{"compound": "hydroxylated monoclinic HfO2(-111), with 2.3 terminal OH and 2.3 bridging OH per nm²", "system": "C atom (in C12H30HfN3; bonded to 3 H and C; one of 6 alike) of the adsorbed product of the step O-H* + Hf(NEt2)4 → O-Hf(NEt2)3* + HNEt2, coverage 0.76 per nm²", "method": "r²SCAN ΔSCF on r²SCAN+rVV10 geometries", "remark": "not checked against measurements; the product may have lower forms", "core-level C 1s binding-energy shift (relative to C bonded to 3 H and C in gaseous Hf(NEt2)4) [eV]": -0.32, "initial-state part of the C 1s shift (relative to C bonded to 3 H and C in gaseous Hf(NEt2)4) [eV]": 0.58, "final-state (screening) part of the C 1s shift (relative to C bonded to 3 H and C in gaseous Hf(NEt2)4) [eV]": -0.90}
{"compound": "antipolar Pbca Hf0.5Zr0.5O2 co-doped with 6.25% La on the cation sublattice and 3.12% F on the anion sublattice", "system": "fully relaxed, single Hf15Zr15La2O62F2 SQS", "method": "DFT-r2SCAN", "remark": "not checked against measurements", "shortest edge of the pseudocubic cell [Å]": 5.076, "middle edge of the pseudocubic cell [Å]": 5.132, "longest edge of the pseudocubic cell [Å]": 5.275}
{"compound": "dehydrated a-SiO2 surface carrying free OH groups (1.4 per nm²) alongside strained, exposed Si atoms", "system": "S atom (bonded to 3 O and C) of intact adsorbed MeSO3H, surface concentration Γ = 0.69 nm⁻²", "method": "r²SCAN ΔSCF on r²SCAN+rVV10 geometries", "remark": "not checked against measurements; one small patch, and a learned potential made the glass; the surface is metastable, as it has a lower form; at best metastable, as a reacted form is lower", "core-level S 2p3/2 binding-energy shift (relative to S bonded to 3 O and C in gaseous MeSO3H) [eV]": 0.90, "initial-state part of the S 2p3/2 shift (relative to S bonded to 3 O and C in gaseous MeSO3H) [eV]": 1.85, "final-state (screening) part of the S 2p3/2 shift (relative to S bonded to 3 O and C in gaseous MeSO3H) [eV]": -0.95}
{"compound": "H2 adspecies on the Si termination of tetragonal WSi2(112)", "method": "r²SCAN+rVV10//rev-vdW-DF2", "remark": "the same calculation in rev-vdW-DF2 missed its lab check", "adsorption energy (negative if bound) [eV]": -0.06}
{"compound": "antipolar orthorhombic (Pbca) ZrO2 with Te on 12.5% of the cation sites", "system": "stress-free, one quasi-random Zr28Te4O64 cell", "method": "HSE06 on r²SCAN+rVV10 geometries", "remark": "not checked against measurements", "highest filled level relative to the polar Pca21 phase's (aligned at the anions) [eV]": 0.05, "lowest empty level relative to the polar Pca21 phase's (aligned at the anions) [eV]": -0.16}
{"compound": "the reaction Ir(CH3C(O)CC(CH3)O)(C2H4)2* → Ir(C2H4)2* + CH3C(O)CC(CH3)O* on Ir(211)", "method": "RPBE//rev-vdW-DF2", "activation barrier from the adsorbed reactant [eV]": 0.15}
{"compound": "bare Si(100), with buckled dimers (p(2×2))", "system": "reaction GaMe3 → GaMe2* + Me* (dissociative adsorption), simulation cell of area 1.18 nm²", "method": "r²SCAN+rVV10", "length of the new Ga-Si bond in the product [Å]": 2.38, "length of the new C-Si bond in the product [Å]": 1.88}
{"compound": "MoOI2 adsorbed on Mo(111)", "method": "r²SCAN+rVV10//rev-vdW-DF2", "remark": "the same calculation in rev-vdW-DF2 missed its lab check; a bond is so stretched that an adsorbate may be little more than its pieces", "adsorption energy (negative if bound) [eV]": -7.73, "formation energy (against Mo(s), HI(g), H2O(g) and H2(g)) [eV]": -6.93}
{"compound": "aqueous-phase Si–N bond breaking by HCl in silicon nitride modeled by the Si(NH2)3-N(SiH3)2 cluster", "system": "3 additional explicit water molecules, 1 M preassociated etchant, direct pathway without adduct formation", "method": "ωB97M-V/C-PCM//B3LYP-D4", "remark": "this method missed its lab check", "Gibbs energy of the reactant complex relative to the separated reactants (25 °C) [kJ/mol]": -31.3, "Gibbs energy of the transition state relative to the separated reactants (Si-Cl forms and Si-N breaks, 25 °C) [kJ/mol]": 62.3, "Gibbs energy of the product complex relative to the separated reactants (25 °C) [kJ/mol]": -39.2}
{"compound": "Al8Mo3", "space_group": "C2/m", "system": "Mo-on-Al antisite, monoclinic cell with β = 101°, site of point symmetry m and multiplicity 4, lowest such form identified", "method": "RPBE + dilute-defect thermodynamics with r²SCAN vibrations", "remark": "not checked against measurements", "log10 of the equilibrium concentration per lattice site at 400 °C (stoichiometric crystal)": -11.4, "log10 of the equilibrium concentration per lattice site at 400 °C (0.2 at.% excess Al)": -21.2, "log10 of the equilibrium concentration per lattice site at 400 °C (0.2 at.% excess Mo)": -2.7}
{"compound": "amorphous In-Ga-Zn oxide (In:Ga:Zn = 3:1:1)", "system": "O atom (bonded to 1 In, 1 Ga and 1 Zn; to 2 In, 1 Ga and 1 Zn without the defect; 2.60 Å from the defect) at an O vacancy holding one H (charge +1; as H on metal; the missing O was bonded to 2 In and 2 Zn; nearest metals Zn at 1.8 Å, In at 2.2 Å, Zn at 2.6 Å, In at 3.1 Å and Ga at 3.1 Å)", "method": "HSE06 on r²SCAN geometries", "remark": "such values missed their lab check; a learned potential made the glass", "quadrupole coupling C_Q of ¹⁷O [MHz]": 5.13}
{"compound": "amorphous TiAl", "system": "melt-quenched, atoms at rest", "method": "LDA + Kubo-Greenwood on PBEsol geometries", "remark": "the same calculation in r2SCAN missed its lab check on glasses; a learned potential made the glass", "residual resistivity [μΩ cm]": 183}
{"compound": "Cl substituting for Ni at the coincidence interface of Si-terminated NiSi2(111) with Ti-terminated TiN(111)", "system": "solute coverage 1 atom per 0.88 nm², 7:12 coincidence cell, 10.9° rotation, TiN strained -2.8% and -2.8%", "method": "RPBE", "remark": "the same calculation in r2SCAN missed its lab check; an idealized interface, with no sites tried inside the TiN; the conductor would break within itself first", "Rice-Wang change in the work of separation per solute atom (negative if embrittling) (solute on the TiN fracture surface) [eV]": -3.69}
{"compound": "clean monoclinic WO3(001)", "system": "ordered monolayer of the thiol C12H23F3S (R-SH → RS* + H*, R = 12,12,12-trifluorododecyl, H* on a surface anion), 1.84 × 10¹⁴ molecules/cm², 1 per cell", "method": "rev-vdW-DF2", "remark": "protons moved, so the layer isn't quite the equation's product", "number of gauche bonds in the tails [per cell]": 0, "mean number of bonds to the surface [per molecule]": 1, "bond length from the molecule's S to the surface's W [Å]": 2.81}
{"compound": "zinc-blende AlP", "space_group": "F-43m", "system": "Sb on P's site, neutral", "method": "DFT-PBEsol", "distance from Sb to Al (the 4 nearest Al) [Å]": 2.57, "stretching force constant between Sb and Al (the 4 nearest Al) [eV/Å²]": 7.0}
{"compound": "monoclinic ZrO2", "space_group": "P21/c", "system": "O self-interstitial, most stable geometry for each charge state", "method": "DFT-HSE06", "remark": "not checked against measurements", "relaxation volume (charge +2, Fermi level at the valence band top) [Å³]": 4.8, "relaxation volume (charge +2, Fermi level at the conduction band bottom) [Å³]": 3.7, "slope of the formation energy with tensile biaxial strain in the (001) plane (charge +2, Fermi level at the valence band top) [meV/%]": -62, "slope of the formation energy with tensile strain under uniaxial stress along [100] (charge +2, Fermi level at the valence band top) [meV/%]": 12}